First-principles data

silanol-terminated SiO2 (α-cristobalite, (101) face) with 4.9 single ≡Si–OH sites per nm², Si atom (in C6H14NSi; bonded to N and 2 C, and to O of the surface) of the adsorbed product of the step O-H* + SiMe3(NC4H8) → O-SiMe2(NC4H8)* + CH4, coverage 0.61 per nm²; PBEsol ΔSCF on r²SCAN+rVV10 geometries (remark: its lab check passed, but had no case like this; the product may have lower forms); Si 2p3/2 BE (vs. E_vac of the adsorbate-free surface, one-point calibration to experiment) 106.90 eV; Si 2p3/2 CLS relative to the substrate component -1.50 eV
Al(CH3)3 adsorbed on the W(110) surface; r²SCAN+rVV10//rev-vdW-DF2 (remark: the same calculation in rev-vdW-DF2 missed its lab check; some starts fell apart, so it may be short-lived); adsorbate binding energy (negative = attractive) -2.29 eV; E_form (ref. Al(s), CH4(g), H2(g)) -0.11 eV
amorphous SiO2 network averaging 1/6 OH group per Si atom (model stoichiometry Si36O75H6), reaction Si-O + H2 → Si-H + H-O of one molecule with one Si-O bond, lowest found in a search over such bonds; r²SCAN+rVV10 (remark: barely checked against measurements; the glass is a bond-switching model; probably about 0.2 eV too low, to judge by coupled cluster on molecules); energy of the transition state with respect to the separated reactants (free molecule and glass) 2.05 eV
amorphous Si3N4 with 4.3 NH2 and 4.3 NH per 100 Å² of surface, reaction Mo(C6H6)2 → Mo(C6H6)* + C6H6 at a full inhibitor layer of acetic acid (bound by AcOH + NH2* → C2H3O2* + NH3; 4.3 per nm²), less one molecule per cell,, 1.16 nm² cell; HSE06-D3(BJ)//r²SCAN+rVV10 (remark: not checked against measurements; a structure isn't fully relaxed; its edge-sharing tetrahedra may be unusually reactive; one patch of a glass that a learned potential made; the slab has a lower form); reaction energy with the products still adsorbed, referenced to the separated reactants 0.66 eV; net reaction energy with reactants and products at infinite separation 1.17 eV
MgO in the rock-salt structure with Be occupying 1 of the 16 Mg sites in the cell, (001) film clamped to the lattice of NbN, space group Cm, pseudocubic axes a ≤ b; LDA (remark: not checked against measurements; includes local shifts around the defects); average a-axis polar displacement of magnesium atoms 0.029 angstrom; average b-axis polar displacement of magnesium atoms 0.029 angstrom; mean Mg polar displacement ⟨uc⟩ 0.011 angstrom; P_ion (formal charges) 13.9 μC/cm²
the reaction Ti(NH)F3* → TiNF3* + H* on N/Ti-terminated TiN(100); rev-vdW-DF2 (remark: this method puts whole depositions too far uphill); reaction energy with each species adsorbed separately 0.94 eV
Rh (rhodium metal) [Fm-3m, No. 225], in tension along [110], other stresses relaxed; PBEsol (remark: the same calculation in r2SCAN missed its lab check); theoretical tensile strength, taken at the first true-stress peak 22.3 GPa
isolated slab with 8 metal-atom layers built from bulk ferroelectric Pca21 ZrO2 in the (011) orientation, polar axis c, with 1 × (O replaced by 2 Cl) on each face per 38 Å² cell, faces named by its polarization as cut; r²SCAN+rVV10 (remark: not checked against measurements; the film left that phase as it relaxed, and what it became depends on the search); (d_7,8 − d_bulk)/d_bulk for cation planes numbered from the +P face -14.9 %
surface reaction CH3CNCH* → CH3CNC* + H* on the Ni-terminated δ-Ni2Si(100) surface (axes b < a < c); harmonic transition-state theory on optB88-vdW//rev-vdW-DF2 (remark: the same calculation in rev-vdW-DF2 missed its lab check on barriers); lg(k_fwd/s⁻¹) at 200 °C 6.4; lg(k_fwd/s⁻¹) at 300 °C 7.5; lg(k_fwd/s⁻¹) at 400 °C 8.3; base-10 logarithm of the per-site reverse rate constant in s⁻¹ at 300 °C and unit coverages 10.4
SnO2:W (P42/mnm, 4.17% of the Sn sublattice, [W] = 1.1×10²¹ cm⁻³), periodic array of neutral dopants, at the undoped r2SCAN lattice, no spin-orbit coupling; LAK on r²SCAN geometries (remark: not checked against measurements; dopant states pin the Fermi level, so the carrier count is an estimate); band velocity relative to the undoped band's (corrected for the array's band folding, conduction band, at the level that 0.5 electrons per dopant would reach) 0.97; spectral weight kept by the unfolded band (conduction band, at the level that 0.5 electrons per dopant would reach) 97 %; share of the band on W (conduction band, at the level that 0.5 electrons per dopant would reach) 0.7 %; share of the band on the replaced atom before doping (conduction band, at the level that 0.5 electrons per dopant would reach) 2.4 %
the aqueous cleavage of the Ge-F bond of Ge(OH)3-F by water, 3 further explicit waters, in pure water, associative path; r²SCAN-D4/SMD//B3LYP-D4 (remark: this method missed its lab check; in ωB97M-V/SMD it lies below a neighboring minimum, so is no barrier from that side); Gibbs free energy of the second transition state (H transfer) relative to the separated reactants at 25 °C -5.2 kJ mol⁻¹
gaseous Hf(NHSiH2NHSiH2(cyclo[CHCHCHCHCH]))(CH3O)3; ωB97X-D3(BJ); μ 0.57 D